r²SCAN run on non-crystalline InGaZnO4 formed by cooling at 3 kelvin per picosecond, Ga atom (bonded to 5 O; 3.67 Å from the defect) at interstitial H (charge +1; as a hydroxyl; nearest metals Ga at 2.3 Å, Ga at 2.7 Å, In at 2.8 Å, Zn at 2.9 Å and In at 3.0 Å) (remark: not checked against measurements; a learned potential made the glass; includes a lasting rearrangement of the glass; without the cell's charged background, about 0.2 eV higher per unit of positive charge; with the core hole its sign may differ) finished: ΔEB(Ga 1s, initial state) with respect to the pristine-film Ga average = 0.20 eV, initial-state contribution to the Ga 1s binding energy shift, referenced to the same atom with no defect present = -0.06 eV